Computed values

CrCoGa in No. 164 / r2SCAN / formation energy per atom: -0.1 eV/atom
Co₄Ni₄Pd in No. 139 / r2SCAN / bulk modulus B0: 214 GPa
Sr₂ZnSiS₅ in No. 61 / r2SCAN / formation energy per atom: -1.6 eV/atom
CaScCF in No. 10 / r2SCAN (remark: the magnetic order is undecided) / net magnetic moment μ: 0.0 μ_B/atom
V2Cr2Si in R-3m / r2SCAN / V/N: 13 Å³/atom
Co3Cu5 in P-3m1 / r2SCAN (remark: the magnetic order is undecided) / net magnetic moment μ: 0.7 μ_B/atom
Mg₂CoO₄ in No. 91 / r2SCAN+U / V/N: 10 Å³/atom
KMn3Fe2O8(OH)3 in Cmc21 / r2SCAN+U / volumetric mass density: 4.26 g/cm³ / formation energy with respect to competing phases: 37 meV per atom